[r2SCAN+rVV10] Ba2ZnN2 [I4/mmm]: enthalpy of formation = -0.66 eV/atom
[DFT-r2SCAN] Ca3Y5Cu2Zn2 [Pm]: enthalpy of formation = -0.14 eV/atom
[DFT-r2SCAN] SrMg2Au [Cmcm, #63]: enthalpy of formation = -0.50 eV/atom
[r2SCAN+rVV10] Zn2SeCl2 [C2, #5]: enthalpy of formation = -1.17 eV/atom
[r2SCAN+D4] (NO2)NO2Cl2F4 [Pm]: enthalpy of formation = -0.47 eV/atom
[r2SCAN+rVV10] Al2TeS4 [C2/m]: enthalpy of formation = -0.83 eV/atom
[DFT-HSE06] HgBO2 [C2, #5]: enthalpy of formation = -1.65 eV/atom
[DFT-r2SCAN] SrNi2Si [Pmmn, #59]: enthalpy of formation = -0.51 eV/atom
[DFT-r2SCAN] Ti2NH [R-3m]: enthalpy of formation = -1.23 eV/atom
[r2SCAN+rVV10] Sr2CaSi3P6 [I-42d, #122]: enthalpy of formation = -0.82 eV/atom
[DFT-PBE] CuScTe2 [P63mc, #186]: enthalpy of formation = -0.75 eV/atom
[DFT-r2SCAN] NaLi3SiO4 [I4/m, #87]: enthalpy of formation = -2.50 eV/atom
[DFT-PBEsol] RuIr3B [P3m1]: enthalpy of formation = -0.10 eV/atom
[DFT-PBEsol] CaPt2B2 [C2/m, #12]: enthalpy of formation = -0.50 eV/atom
[r2SCAN+rVV10] Ag2GeBr6 [C2/m, #12]: enthalpy of formation = -0.47 eV/atom
[rev-vdW-DF2] SrBi2O6 [P-31m, #162]: enthalpy of formation = -1.47 eV/atom
[DFT-r2SCAN] YNiSi [Pnma, #62]: enthalpy of formation = -0.83 eV/atom
[DFT-r2SCAN] Ba3PbS [Pm-3m, #221]: enthalpy of formation = -1.26 eV/atom
[r2SCAN+rVV10] NaHgAs [P63/mmc, #194]: enthalpy of formation = -0.32 eV/atom
[HSE06+D3] Y2CH2 [P-3m1, #164]: enthalpy of formation = -0.70 eV/atom
[r2SCANh] HgSnP2Se6 [P21, #4]: enthalpy of formation = -0.24 eV/atom
[DFT-r2SCAN] PrTmCo2O6 [R3]: enthalpy of formation = -2.53 eV/atom
[HSE06+D3] Cs2(NO2)Cl [Pmm2]: enthalpy of formation = -1.40 eV/atom
[DFT-r2SCAN] Pa3Ir [Cmcm, #63]: enthalpy of formation = -0.39 eV/atom